DFT results

Within DFT (LDA), Pd4CrTi (C2/m) (remark: not the ground state) is found to have a net magnetization of 0.40 μB/atom.

Within DFT-PBEsol, Tb2O2S (I4/mmm) is found to have a net magnetization of 2.40 μB/atom.

Mn2CoMg (F-43m) was studied in DFT-HSE06 (remark: doubtful), where its net magnetization equals 0.25 μB/atom.

Pu2SOF2 (P-4m2) (P-4m2 order with 67% unlike pairs) was studied in DFT-r2SCAN, where its net magnetization equals 1.67 μB/atom.